DFT results

At the GGA-PBEsol level, hexagonal Mo3 Pt1 Rh2 [P-6m2, #187] shows a density of states N(E) averaged over approximately E_F ± 0.2 eV of 0.849 states/eV per atom, a G_H of 115.1 GPa, a modulus of elasticity (Hill average) of 305.3 GPa, a single-crystal elastic constant C11 of 415.2 GPa, a single-crystal elastic constant C12 of 265.2 GPa and a single-crystal elastic constant C13 of 182.7 GPa. According to HSE06, Mg2STe [P3m1] (-3% uniaxial strain along [0001], other dimensions held) has a lowest optical phonon frequency at Γ (imaginary shown as negative) of 30.26 cm⁻¹. According to rVV10, SnTiMoS5Se [Cm] has a formation enthalpy of -0.8 eV per atom. At the AM05 level, SnZn4Se5 [I-4] shows a harmonic average of the effective mass of holes over crystal directions of 0.891 m₀. At the HSE06 level, CuZnBi [Cmcm] shows a density of states N(E) averaged over approximately E_F ± 0.2 eV of 0.248 states/eV per atom. According to GGA-PBEsol, trigonal As1 Ga1 N2 Sb2 [P3m1, #156] has a cell volume per atom of 19 A^3/atom. According to r²SCAN, B19 TiPt (+4.5% axial strain in the [001] direction) (remark: without LO-TO splitting) has a highest phonon wavenumber at q = 0 (without LO–TO splitting) of 259 cm⁻¹. According to PET-OMAD-S+D3(BJ) (machine-learned potential), NaLiIn2Se4 [I-4] has a single-crystal elastic constant C44 of 12.69 GPa, a VRH Poisson's ratio of 0.412, a longitudinal sound speed in the polycrystalline material of 3.110 km s⁻¹, a polycrystalline shear wave velocity of 1.202 km s⁻¹ and a θ_D^el of 135.4 K.